Simulation summary

According to r²SCAN+U, Mn2V3O8 (C2/m) (at 300 K) has a lattice contribution to the thermal conductivity parallel to a of 5.2 W/mK, a LTC along the b-axis of 5.0 W/mK and a lattice part of the thermal conductivity along c of 6.8 W/mK. According to r²SCAN + SOC, n-type carriers in Ba2InO3Cl (P4/nmm) has a thermoelectric power at 900 K and a carrier density of 1e+18 cm⁻³ of -537 μV/K, a thermoelectric power at 900 K and a carrier density of 1e+19 cm⁻³ of -342 μV/K and a thermoelectric power at 900 K and a carrier density of 1e+20 cm⁻³ of -166 μV/K.